Calculations on TiPdAu (I4mm, No. 107) with DFT-HSE06 (remark: doubtful: it includes the strain energy of another functional's geometry) yield a formation enthalpy of -0.69 eV per atom.

With DFT (LDA), we obtain for a sheet of Sn2TeSe6 an ionization potential of 5.84 eV.

With DFT-HSE06, we obtain for the (010) surface plane of MgAuBiTe3 (P21/m, No. 11) (8.8 Å thin film) an electron affinity (EA) of 4.03 eV.

Calculations on a substitutional N impurity at the C site (N(C)) (site 1 of 3) in Nb2V2C3 (R3m, No. 160) (1 of 12 replaced) with DFT-r2SCAN yield a DOS within ~0.4 eV of E_F of 0.530 states/eV per atom.

With DFT-HSE06, we obtain for ordered Cd0.8Hg0.2Se0.2Te0.8 (Imm2, No. 44) an isotropic shear modulus μ (Hill approximation) of 15.19 GPa, a Young's modulus (Voigt–Reuss–Hill average) of 40.58 GPa, a ν_VRH of 0.336, a longitudinal wave velocity of the polycrystalline aggregate of 3.188 km s⁻¹, an isotropic aggregate V_S of 1.585 km s⁻¹ and a Debye temperature (elastic) of 163.4 K.

With DFT-HSE06, we obtain for the (100) surface plane of MnBiS2Br (C2/m, No. 12) (6.2 Å thin film) (remark: not the ground state) a magnetization M of 1.00 Bohr magnetons per atom.

Calculations on a sheet of TiCrCl6 with SevenNet-l3i5 (machine-learned potential) (remark: doubtful: the cell and its end members may not have kept one structure) yield a mixing enthalpy ΔH_mix with respect to CrCl3 and TiCl3 in the same 2D structure of 2.637 meV atom⁻¹.

With DFT (LDA), we obtain for Ag4Al (I4/m, No. 87) a calculated bandgap energy of 0.00 eV.

Calculations on a substitutional Pd impurity at the Ag site (Pd(Ag)) (next to 10 Ag and 2 Pt) in PtAg8 (I4/mmm, No. 139) (1 of 24 replaced) with DFT-HSE06 yield an energy of substitution of -0.28 eV.

With DFT-r2SCAN, we obtain for the neutral Sc vacancy (V(Sc)) (site 1 of 2) in Sc3HfZn4 (P4/mmm, No. 123) (32-atom supercell, referenced to the pure elements) a formation enthalpy of 2.28 eV.

With SCAN0, we obtain for a neutral W vacancy (site 2 of 2) in ZrW2O8 (Pmn21) (44-atom cell) (remark: doubtful: the step to a band edge, which was taken from another method's bands, may not hold here) a calculated maximum bandgap in the neighbourhood of the Fermi energy of 5.907 eV and a calculated gap between the highest occupied and lowest unoccupied levels of 5.907 eV. Measurements on undoped ZrW2O8 (P213) find a band gap of 4.0 eV (powder).

Calculations on the neutral Cd vacancy (V(Cd)) (next to 2 S and 2 Te) in ordered Cd0.5Hg0.5S0.25Te0.75 (Pmm2, No. 25) (32-atom supercell, referenced to the pure elements) with PET-OMat-S+D3(BJ) (machine-learned potential) yield a formation enthalpy of 2.17 eV.